Crystal; Space group; Case; Method; Remark; Result
alpha-Al2O3; R-3c; nitrogen atom occupying an oxygen lattice site next to a zirconium atom occupying an aluminum lattice site, charge -1, C1 symmetry, local vibrational mode: the only one; r2SCAN; may lie within the host's longitudinal optical band; "mode kinetic energy fraction on the defect N 0.66; fraction of the mode's kinetic energy on one Al atom 1.82 Å from the defect N atom 0.07; fraction of the mode's kinetic energy on one Al atom 1.85 Å from the defect N atom 0.02; angle of the mode eigenvector to the crystallographic c axis at the defect's nitrogen atom 45 °"
GeTe; R3m; polar rhombohedral structure, in tension along [10-11], other stresses relaxed; r2SCAN; -; "transverse strain ε_[-12-10] under an applied tensile strain of 1% -0.3 %; transverse strain ε_[-12-10] under an applied tensile strain of 2.5% -0.8 %; transverse strain ε_[-12-10] under an applied tensile strain of 5% -1.7 %; transverse strain ε_[-12-10] under an applied tensile strain of 7.5% -2.6 %; transverse strain ε_[-12-10] under an applied tensile strain of 10% -3.4 %; transverse strain ε_[-12-10] under an applied tensile strain of 12.5% -4.0 %"
a-Al2O3/a-Si3N4 interface with a nearby nitrogen vacancy; -; 3.1 Å into the amorphous Si3N4 from interface 2, at a site bonded to 3 Si; HISS; "one site in one model; the carrier is trapped on other atoms nearby; not converged with the cell's size; the same calculation in HSE06 missed its lab check"; "disproportionation energy U_eff for 2 D^q → D^(q+1) + D^(q−1), q = +2 -0.69 eV; disproportionation energy U_eff for 2 D^q → D^(q+1) + D^(q−1), q = +1 3.40 eV"
SiO2 on Si0.75Ge0.25(001) pseudomorphic to Si; -; "Si atom (bonded to 1 O at 1.68 Å, 2 Si at 2.34 to 2.46 Å and 1 Ge at 2.44 Å; 1.4 Å from the defect's centre; 0.9 Å into the amorphous SiO2 from the interface) at an O vacancy (charge 0; 1.8 Å into the amorphous SiO2 from the interface) in a stack"; r2SCAN ΔSCF on HSE06 geometries; "atoms' shifts narrowly missed their lab check; one small model of the interface; the alloy is an ordered stand-in; the frozen core made Si's shifts 12% too large in test molecules; includes this model's interface dipole"; Si 2p core-level shift (CLS) from the mean binding energy inside the Si0.75Ge0.25 in the absence of the defect 1.15 eV
CdTe; -; fluorine atom occupying a tellurium lattice site next to a cadmium vacancy, charge +1, atom: Cd with 1 F at 2.20 Å and 3 Te at 2.80 to 2.92 Å, 2.2 Å from the defect; PBEsol ΔSCF on r2SCAN geometries; such values missed their lab check, which had only other elements; binding-energy shift of the Cd 3d photoemission peak from its position in the defect-free material 0.21 eV
decomposition of adsorbed AlH(CH3)2 to adsorbed AlH(CH3) and CH3 over Al/Rh-terminated RhAl(110) with 15.8 preadsorbed rhodium atoms per square nanometer; -; 1.01 nm² cell; harmonic transition-state theory on rev-vdW-DF2; "this method missed its lab check on clean surfaces' barriers; a bond is so stretched that an adsorbate may be little more than its pieces; a pose with a barely broken bond is lower; an adsorbed state may be short-lived; the barrier may be far too high, as the top wasn't joined to the reactant; no saddle, as the path falls straight to the products"; log10(k_rev/s⁻¹) at 300 °C, per site at unit coverages 5.3
Os2Al3; I4/mmm; free-standing 0.88 nm thick (110) film, 4 atomic layers, 300 K, current along [1-10]; r2SCAN; not checked against measurements; "ballistic conductance per unit width at E − EF = -0.2 eV 7.19 G₀/nm; ballistic conductance per unit width at E − EF = -0.1 eV 8.46 G₀/nm; ballistic conductance per unit width at E − EF = +0.1 eV 5.94 G₀/nm; ballistic conductance per unit width at E − EF = +0.2 eV 4.93 G₀/nm"
silicon (100)-(2×1) with a single chlorine on each dimer atom; -; "etch step (*Ge)2(*SiCl)SiCl + Cl(g) → (*Ge)(*SiCl)SiCl2 + *Ge• (Cl• breaking the Si-Ge back bond, from the Si side; Ge in place of two of the site's Si neighbours), 1.18 nm² cell"; r2SCAN+rVV10; "this method missed its lab check on barriers; semilocal DFT tends to lower or remove radicals' barriers; the saddle covers only part of the step; the saddle may be that of another motion"; "forward activation barrier starting from the adsorbed reactant 0.03 eV; highest overall barrier between any state and a later state on the energy profile 0.03 eV"
gas-phase dissociation InH3(AsH3)⁻ (rearranged) → InH3⁻ + AsH3; -; -; ωB97M-V//ωB97X-D3(BJ); not checked against measurements; D(0 K) 0.34 eV
amorphous In-Ga-Zn oxide (In:Ga:Zn = 2:1:3); -; "In atom (neighbours O at 2.18, 2.20, 2.21, 2.23 and 2.33 Å; H at 1.89 Å; nearest metal Zn at 2.99 Å; 1.89 Å from the defect) at an O vacancy holding one H (charge +1; as H on metal; the missing O was bonded to 3 In; nearest metals In at 2.1 Å, In at 2.2 Å, In at 2.6 Å, Ga at 2.7 Å and Ga at 3.2 Å)"; r2SCAN; "not checked against measurements; a learned potential made the glass; without the cell's charged background, about 0.2 eV higher per unit of positive charge; with the core hole its sign may differ"; "initial-state In 1s core-level binding energy shift relative to the In average in the defect-free film 0.49 eV; ΔEB(In 1s, initial state) with respect to the same site in the defect-free cell 0.34 eV"
Si vacancy with added 4 H near the interface of SiO2 on the polar faces of 4H-SiC; -; 0.7 Å into the 4H-SiC from interface 1, the Si face, (0001), of 4H-SiC against SiO2; HSE06; "one site in one model; not checked against measurements"; binding energy (positive if bound) relative to 4 free H atoms (Fermi level at the CBM of 4H-SiC) 13.51 eV
VSi2; P6_222; V_Si–C complex, C next to 5 Si and 5 V, including the vacancy's formation, C taken from CH4 with release of H2, removed Si referred to the pure element; r2SCAN+rVV10 on rescaled r2SCAN geometries; not checked against measurements; "E_sol (no ZPE) 4.47 eV; energy of dissolution (r2SCAN ZPVE included) 3.85 eV"
TiTaN2; I4_1/amd; migration of the Sn_N–V_N pair, an ordered alloy; RPBE on r2SCAN geometries; "the same calculation in r2SCAN missed its lab check; diffusion in real samples may be far faster"; activation energy of diffusion with equilibrium vacancies, referenced to N2 2.98 eV
clean monoclinic HfO2(-111) surface; -; "surface Hf atom (bonded to 6 O, and to Cl of the adsorbate; 1.4 Å below the adsorbate-free surface's top heavy atom; one of 4 alike) beside reacted WCl6 (split into Cl5W (on Hf and O) and Cl (on Hf)), coverage 0.76 per nm²"; r2SCAN+rVV10; other products may be lower; "minimum Hf–O bond length 2.05 Å; largest bonded Hf–O distance 2.15 Å; Hf–Cl bond length to the adsorbate 2.66 Å"
wurtzite AlN; P63mc; Ta on Al's site, charge +1, spin 1/2, about Cs symmetry, nucleus: Ta with 5 N at 1.96 to 2.78 Å, part of the defect and with the most spin; DD-PBE0 on HSE06 geometries; -; Voronoi atomic spin population ρ 0.671 electrons
O vacancy with added NH near the interface of SiO2 on Si(001) (model 2); -; 5.2 Å into the amorphous SiO2 from interface 1; HISS; "one site in one model; not checked against measurements"; "binding energy (positive if bound) relative to a free NH radical, charge 0 before and after 7.00 eV; binding energy (bound if positive) w.r.t. the free NH radical, p-type limit with EF at the VBM of Si 7.00 eV; Eb relative to an isolated NH radical (positive if bound), EF at midgap of Si 7.00 eV; passivation energy relative to a free NH radical (positive for binding), EF at the conduction-band edge of Si 7.00 eV"
single Ni atom adsorbed on monolayer 1T-SnS2; -; -; transition-state theory on r2SCAN+rVV10; "this method missed its lab check on barriers; may depend on the cell and k-mesh"; "hop frequency per pathway in the easiest direction at 25 °C 7.1e-15 s⁻¹; hop frequency per pathway in the easiest direction at 100 °C 2.1e-09 s⁻¹; hop frequency per pathway in the easiest direction at 250 °C 0.0035 s⁻¹; hop frequency per pathway in the easiest direction at 400 °C 10 s⁻¹"
interstitial H near the interface of non-crystalline SiO2 on β-Ga2O3(-201); -; 5.9 Å into the amorphous SiO2 from interface 2, bonded to 1 O at charge +1, bonded to 1 Si at charge -1; HISS; "one site in one model; includes a wider rearrangement of the stack; not converged with the cell's size; its depth differs with its charge; the same calculation in HSE06 missed its lab check"; disproportionation energy U_eff for 2 D^q → D^(q+1) + D^(q−1), q = 0 -3.41 eV
β-PbF2 (111) facet; -; reaction Pb(OCH3)2* → Pb vacancy + Pb(OCH3)2(g) at a top Pb atom (originally bonded to 7 F), 1.35 nm² cell; HSE06-D3(BJ)//r2SCAN+rVV10; "not checked against measurements; may include a rearrangement of the surface; the vacancy's form may be peculiar to r2SCAN+rVV10"; ΔE_des of the etch product 2.75 eV
a single W adatom on Cu(111) with Ga in a quarter of its top layer; -; -; transition-state theory on RPBE with r2SCAN+rVV10's prefactor; "not checked against measurements; functionals disagree on its spin; the added element's arrangement is assumed; the prefactor is assumed, and may be tenfold off"; "Γex per path for adatom exchange with a surface atom at 25 °C 54000 s⁻¹; Γex per path for adatom exchange with a surface atom at 100 °C 1.6e+06 s⁻¹; Γex per path for adatom exchange with a surface atom at 250 °C 7.7e+07 s⁻¹; Γex per path for adatom exchange with a surface atom at 400 °C 6.6e+08 s⁻¹"
Ge; -; vacancy next to an interstitial lithium atom, net spin 1 μB at charge -2 and 0 μB at charge -3; r2SCAN; "less sure for a partly filled level; the carrier changes its orbital on the way; depends on the cell's size; from an extrapolated curve; such barriers missed their lab check, and real ones can be far lower"; classical hole capture barrier at charge -3 from the configuration coordinate diagram 1.37 eV
glassy Ta2O5; -; reaction Ta-O + CH3OH → Ta-OCH3 + H-O of one molecule with one Ta-O bond, at the bond with the lowest transition state found; r2SCAN on r2SCAN+rVV10 geometries; "barely checked against measurements; a learned potential made the glass; probably about 0.2 eV too low, to judge by coupled cluster on molecules; the search is unsure in glasses with a metal; the attacked bond doesn't fully break"; E_act with respect to the molecule's most favorable state next to the bond 0.38 eV
MgZn7Se8; F-43m; boron atom occupying a magnesium lattice site, an ordered alloy; HSE06; -; "nearest-neighbour distance dNN of B (neighbour: Se), charge +1 2.12 Å; Δr(B) from the lattice site, q = +1 0.00 Å"
glassy SnO2; -; one Ar atom, at one cell's bottleneck, centred 1.53 Å from the nearest atom of the undisturbed glass, closest contact Ar to O 2.51 Å; rev-vdW-DF2 on r2SCAN+rVV10 geometries; "not checked against measurements; a learned potential made the glass; bonds of the glass change; what the saddle joins is unconfirmed; a lower path may be missing; the top is approximate, as no saddle converged"; "permeation barrier (highest point on the lowest-barrier path through the glass, relative to the free gas) 5.30 eV; ETS − E_min for diffusion (TS: highest point of the easiest path through the glass, min: lowest-energy site) 3.00 eV"
m-ZrO2; -; silicon atom occupying a zirconium lattice site next to an oxygen interstitial, charge -2, at a 3-fold site of O, C1 symmetry, local vibrational mode: the 2nd highest of 3; r2SCAN; its lab check passed, but had no case like this; "harmonic vibrational frequency 901 cm⁻¹; harmonic vibrational frequency (72-site supercell, single k-point) 919 cm⁻¹; harmonic vibrational frequency with silicon-30 substituted for the defect's silicon-28 atom 892 cm⁻¹"
amorphous In-Ga oxide (In:Ga = 3:1); -; "O atom (bonded to 2 In and 1 Ga; to 3 In and 1 Ga without the defect; 2.11 Å from the defect) at interstitial H (charge +1; as a hydroxyl; nearest metals Ga at 2.5 Å, In at 2.5 Å, In at 2.6 Å, In at 2.6 Å and In at 3.1 Å)"; LAK on r2SCAN geometries; "such values missed their lab check; a learned potential made the glass"; oxygen-17 quadrupolar coupling C_Q 3.37 MHz
bare tetragonal SrTiO3(001), SrO-ended; -; ordered monolayer of the carboxylic acid C13H26O2 (R-COOH → RCOO* + H*, R = dodecyl, H* on a surface anion), 3.3 molecules per nm², 1 per cell; optB88-vdW on rev-vdW-DF2 geometries; not checked against measurements; energy change per molecule on reaction of the gas with the uncoated surface (negative if energy is released) -3.73 eV
3C-SiC crystal (F-43m) with 3.0×10²¹ beryllium atoms per cubic centimeter incorporated on 6.25% of its silicon sites; -; periodic array of neutral dopants, at the undoped r2SCAN lattice, site symmetry -43m, no spin-orbit coupling; TASK on r2SCAN geometries; "not checked against measurements; another form is close in energy, and other methods may prefer it"; "Fermi level penetration into the valence band (rigid bands of the pure host, same hole density) 0.454 eV; rigid-band density of states at the Fermi level of the undoped host at the same hole concentration 1.9e+22 per eV per cm³"
amorphous In-Ga-Zn oxide (In:Ga:Zn = 2:3:1); -; "Ga atom (bonded to 4 O; 3.31 Å from the defect) at an O vacancy (charge +2; the missing O was bonded to 2 In, 1 Ga and 1 Zn; nearest metals In at 2.1 Å, Ga at 2.2 Å, In at 2.3 Å, Zn at 2.6 Å and In at 3.2 Å)"; LAK on r2SCAN geometries; "such values missed their lab check; a learned potential made the glass"; C_Q (e²qQ/h) of ⁷¹Ga -12.5 MHz
initially bare amorphous InGaZnO4, then modified (O replaced by 2 F: 7.7 per nm²); -; recoil ejection of ZnF from the surface, kick along the outward normal to the group ZnF as a whole with ligands that it shared with its neighbours, which has 1 Zn-O, 3 Zn-F and 1 F-Ga bonds to the surface and whose Zn lies 1.01 Å below the highest atom, 1.16 nm² cell at 0 K, one trajectory after a recoil of 7.113 eV, the departing fragment being the kicked atoms with any ligands that hung on them, less any that have broken away; r2SCAN molecular dynamics; "may be off, as the trajectory didn't conserve energy well; a learned potential made the glass"; "Δz(t = 147.83 fs) of the outgoing fragment 3.53 Å; Δz(t = 188.89 fs) of the outgoing fragment 4.04 Å; Δz(t = 227.89 fs) of the outgoing fragment 4.54 Å"
the reaction Si3H8* + F* → SiH3SiH2SiH2* + HF* on Si-terminated tetragonal MoSi2(112) precovered with 14.5 F per nm²; -; 1.24 nm² cell; rev-vdW-DF2; "this method missed its lab check on clean surfaces' barriers; the surface itself rearranges; the layer rearranges into a lower form than its reference; the layer has a lower arrangement that the search missed; the barrier may be far too high, as the path may not begin at the reactant's lowest pose; the layer rearranges into a higher form than its reference, and a lower one may exist; may include a further rebuilding of the surface"; ΔE‡ from the separately adsorbed reactants 3.28 eV
near-surface diffusion of atomic H into the Mo(111) slab; -; the most weakly bound atom of an adsorbed layer of 9.7 H atoms/nm² (5 per cell), with the others left on the surface, from its most stable site on the surface to that up to 2.15 Å deep, no tunneling; BEEF-vdW + harmonic transition-state theory on rescaled rev-vdW-DF2 geometries and vibrations; not checked against measurements; "rate constant at 200 °C expressed as log₁₀(k/s⁻¹) -0.3; rate constant at 300 °C expressed as log₁₀(k/s⁻¹) 2.0; rate constant at 400 °C expressed as log₁₀(k/s⁻¹) 3.6"